First-principles data

- α-GaN, substitutional zinc impurity at the gallium site neighboring a substitutional zinc impurity at the gallium site (Zn_Ga–Zn_Ga), defect charge 0, total spin 1, approximate point group Cs: DD-PBE0 on HSE06 geometries (remark: probably depends on the cell's size) total spin-up minus spin-down population of the Ga atoms -0.06 electrons, total spin-up minus spin-down population of the N atoms 1.97 electrons, total spin-up minus spin-down population of the Zn atoms 0.09 electrons
- β-Ga2O3, substitutional rhenium impurity at the gallium site (Re_Ga), S = 1/2 center of charge +3 and roughly Cs symmetry, on the Ga site coordinated by 6 O at 2.00 Å on average: DFT-HSE06 total spin-up minus spin-down population of the Ga atoms 0.04 electrons, total spin-up minus spin-down population of the O atoms 0.21 electrons, total spin-up minus spin-down population of the Re atoms 0.75 electrons